DFT results

Within HSE06, magnesium incorporated on the gallium sublattice neighboring a vacant nitrogen site in GaN (gallium mononitride) (charge +1, spin 1/2, about Cs symmetry, nucleus: Ga with 3 N at 1.89 Å, 3.55 Å from the atom with the most spin) (remark: this charge is never the stable one; the isotropic part lacks core polarization) is found to have a ⁶⁹Ga isotropic hyperfine coupling of -5.81 MHz and an axial hyperfine coupling constant b of ⁶⁹Ga (with A∥ = a + 2b) of 22.8 MHz.